Computed values

When Rb2TlNpF8 in I-4m2 is calculated with r2SCAN meta-GGA, the electron effective mass along c is 20 m0.

We ran r2SCAN meta-GGA on CuAlW2O8 (copper aluminum tungsten oxide) in P2/c and found that its effective mass of electrons along the crystallographic b axis is 1.5 m0, its conduction-band effective mass 22° off the bc-plane normal is 2.9 m0 and its effective mass of electrons at an angle of 3° to [10−1] is 4.6 m0.